With PET-OMat-S (machine-learned potential), we obtain for Mn3FePt4 (P4/mmm, tetragonal) (remark: not the ground state) an elastic stiffness constant C44 of 90.14 GPa, a polycrystalline Poisson's ratio ν (Hill average) of 0.304, a longitudinal sound velocity v_l (polycrystalline) of 4.322 km/s, a speed of sound (shear waves, polycrystal) of 2.295 km/s and a θ_D^el of 311.8 K.